1. baddeleyite (zirconia), Ca_Zr–Si_Zr complex, charge -1, spin 1/2, about C1 symmetry, nucleus: Zr with 7 O at 2.07 to 2.26 Å, 2.26 Å from the atom with the most spin: HSE06 (remark: this charge is never the stable one; the isotropic part is numerically unsure by about 3 MHz; the isotropic part lacks core polarization) a_iso(⁹¹Zr) 12.1 MHz